First-principles data

orthorhombic CrCuMn2O4F4 [Immm]
functional: HSEsol
remark: doubtful
computed band gap Eg: 0.45 eV